DFT results

| Crystal | Symmetry | Functional | Formation energy [eV per atom] |
|---|---|---|---|
| K2Mn3S4 | P2/c | r2SCAN | -1.30 |
| ThCuSi | P-6m2 | r2SCAN | -0.68 |
| Ti2Nb2Ni2C | I-4m2 | r2SCAN | -0.48 |
| GaSbO3 | Pcca | r2SCAN | -1.68 |
| Mn4Si5O15 | P-1 | r²SCAN+U | -2.66 |
| CoNi3 | P4/nmm | r2SCAN | 0.00 |
| Ni5Pt2Cu2 | C2/m | r2SCAN | -0.04 |
| La3Rh6Bi5 | Pmmn | r2SCAN | -0.61 |